Simulation summary

Task: estimate the r²SCAN+rVV10 result for amorphous S₀.₅₃Te₀.₂₇Si₀.₂ (remark: a learned potential made the glass; this method failed its lab check; its conductivities tend to be low).
Answer: harmonic Allen-Feldman heat conductivity at room temperature 0.158 W/m·K and thermal diffusivity (300 K) 0.132 mm²/s

Task: estimate the r²SCAN+rVV10 result for amorphous Ta₀.₄₃Zr₀.₃₈Ti₀.₁₉O₂.₂₁ (remark: a learned potential made the glass).
Answer: ρ 6.49 g/cm³